Computed values

r²SCAN with HSE06 band edges gives F on O's site in Sr4AlNbO8 in P21/c (site 4e at 0.16 0.7 0.02) (remark: further charges may be stable) a number of unpaired electrons in the +1 charge state of 0.00 and a number of unpaired electrons in the 0 charge state of 1.
Experiment gives the (100) surface of Si (Fd-3m) a surface energy of 1.36 J/m² (diamond, single crystal, (100) face). DFT-r2SCAN predicts that a (100)-oriented surface of silicon (Si) (Si-terminated, with Si beneath) has a surface formation energy of 1.50 J/m2.
As measured, SiC (cubic, F-43m) has an ionisation energy of 7 eV (photoemission threshold). DFT-HSE06 predicts that the (100) surface of 3C-SiC in F-43m (ending in Si over C, from the bulk band edges) has an ionization energy of 6.81 eV.
r²SCAN with HSE06 band edges predicts that Cl on the O site in strontium gallate (SrGa2O4) in P21/c, #14 (site 4e at 0.15 0.24 0.08, in the growth that favours it most) has a defect formation energy at the valence band maximum (q = +1) of -1.68 eV and a defect formation energy at the valence band maximum (q = -1) of 6.64 eV.
DFT-r2SCAN predicts that the (110) LaCo4B4 surface in P42/n, #86 (terminated by half a layer of La, with B beneath) has a vacuum work function of 2.13 eV.
r²SCAN+U predicts that the (0001) CaFe2Sb2(PO4)6 surface in R-3, #148 (Fe-terminated, with 3 O beneath) has a local moment on the iron atoms nearest the surface of 3.80 μB.
r²SCAN+rVV10 gives C32H28MnO10 in P-1, #2 an exfoliation energy of 18.7 meV Å⁻², a per-atom exfoliation energy of 21 meV per atom, a single-layer ionisation potential of 4.10 eV and a monolayer electron affinity of 2.22 eV.
DFT-r2SCAN gives a substitutionally disordered alloy of Nb3Te0.75Pt0.25 in Pm-3n, #223 a mixing energy per atom (ΔE_mix) of 15.1 meV per atom, a regular solution parameter Ω of 0.322 eV per shared site, a crystal density of 9.73 g/cm³ and a volume expansion relative to Vegard's rule of 0.1 %.
r²SCAN with HSE06 band edges predicts that Zn on the Ag site in wurtzite-stannite Ag2ZnSiS4 (in the growth that favours it most) has a defect formation energy at the valence band maximum (q = +1) of -0.33 eV and a defect formation energy at the valence band maximum (q = -1) of 4.51 eV.
r²SCAN with HSE06 band edges gives Cr on the Cu site in wittichenite BiCu3S3 (site 4a at 0.06 0.17 0.6) a number of unpaired electrons in the +2 charge state of 3, a number of unpaired electrons in the +1 charge state of 4, a number of unpaired electrons in the 0 charge state of 5 and a number of unpaired electrons in the -1 charge state of 4.
r²SCAN+rVV10 with HSE06 band edges predicts that interstitial H in GeSiS3 in P21/c (in the growth that favours it most) has a defect formation energy at the valence band maximum (q = +1) of 0.19 eV, a defect formation energy at the valence band maximum (q = 0) of 1.86 eV and a defect formation energy at the valence band maximum (q = -1) of 2.86 eV.
DFT-r2SCAN predicts that a pair made of Al on the Ga site and C on the Ga site in gallium nitride (GaN) (remark: at or just beyond a band edge in HSE06) has an ε(+/0) − E_v of 2.48 eV.
DFT-HSE06 predicts that Cl on the S site in Y4N2S3 in Pnnm, #58 (site 4g at 0.3 0.8 0) (remark: further charges may be stable) has an ε(+/0) − E_v of 2.07 eV and an E_c − ε(+/0) of 0.05 eV.
DFT-r2SCAN gives the (100) surface of Y4C3 in I-43d (ending in half a plane of C over 2 Y) a vacuum work function of 2.55 eV.
r²SCAN with HSE06 band edges gives Li on Mg's site in beta-Mg2P2O7 in C2/m (remark: further charges may be stable) a zero-phonon line for electron capture in charge state 0 of 5.66 eV, a Franck–Condon shift for electron capture at charge 0 of 1.64 eV, a mean phonon energy E_ph for capture of an electron by the 0 charge state of 86 meV, a lower bound on the HR factor for electron capture at charge 0 of 19.0, a classical nonradiative multiphonon (NMP) barrier for electron capture in charge state 0 of 2.47 eV and a luminescence peak if a centre of charge 0 captures an electron radiatively of 4.02 eV.
DFT-HSE06 gives a pair made of P on the Si site and P on the Si site in zircon (ZrSiO4) (remark: some electrons of P_Si–P_Si(-4) may be the host's own; P_Si–P_Si(-4) may not be converged; shallow levels aren't counted) a lower limit of the stable charge-state range of -4 e.